Computed values

Mg2GeO4 in Fddd | r2SCAN+D3(BJ) | formation energy from the elements: -2.48 eV atom⁻¹